Simulation summary

Q: What does CCSD(T)//ωB97X-D3(BJ) give for the gas-phase DEA pathway of CuCl(OH<sub>2</sub>) with CuCl⁻ as the ionic fragment and H<sub>2</sub>O as the neutral fragment (remark: not checked against measurements)?
A: The 0 K thermochemical threshold energy is -0.04 eV.

Task: estimate the r2SCAN result for an interstitial Co impurity in carbon-doped silicon oxide (SiCOH) with 2 CH3 per 3 Si (charge state q = +1, electron chemical potential at midgap, average over the cells' most stable sites) (remark: not checked against measurements; the glass is a bond-switching model).
Answer: heat of solution relative to bulk Co 2.74 eV and solution energy referenced to the isolated Co atom -1.89 eV

Q: What does rev-vdW-DF2 give for the reaction Rh(CH<sub>2</sub>CHCH<sub>2</sub>)(CO)<sub>2</sub>* + O* → Rh(CO)<sub>2</sub>* + CH<sub>2</sub>CHCH<sub>2</sub>O* on the Rh(111) surface (remark: this method missed its lab check; the saddle is only one stage's, and another may be higher; DFT didn't follow the whole path)?
A: The energy barrier measured from the isolated adsorbed reactants is 1.66 eV.

Q: What does LDA give for CaTiO<sub>3</sub> with the perovskite structure ((001)-oriented film under -2% biaxial strain, space group Pm, pseudocubic axes with a ≤ b) (remark: not checked against measurements; the cell is polar, so this may be a frozen ferroelectric's response)?
A: The ionic contribution to the polarization based on formal charges is 9.4 μC/cm2.